orthorhombic Al2 As1 Ga2 P2 Sb1 (#25)
functional: WC
remark: doubtful: it includes the strain energy of another functional's geometry
ΔE_mix vs. Pmm2 Ga4P2AsSb and Pmm2 Al4P2AsSb: 3.838 meV atom⁻¹